{"compound": "(11-20) face of 4H-SiC, initially bare, after adsorbing 3.7 HBr per square nanometre", "system": "cell area 1.07 nm²", "method": "r2SCAN+rVV10", "number of broken back bonds per cell": 0}
{"compound": "rearranged clean β-Si3N4(0001) + 12.0 H(ads) per nm²", "system": "cell area 1.50 nm²", "method": "r2SCAN+rVV10", "remark": "a rebuilt layer, which a real surface needn't reach", "number of broken back bonds per cell": 9}
{"compound": "mixed H/Br-terminated Ge(110), made from the one-H-per-top-Ge-atom surface by replacing 8.8 H per nm² with Br", "system": "cell area 1.36 nm²", "method": "r2SCAN+rVV10", "remark": "a rebuilt layer, which a real surface needn't reach", "number of broken back bonds per cell": 3}
{"compound": "Ag(111) slab, initially bare, with F surface coverage of 13.9 atoms per square nanometre", "system": "cell area 0.86 nm²", "method": "r2SCAN+rVV10", "remark": "a rebuilt layer, which a real surface needn't reach", "number of broken back bonds per cell": 29}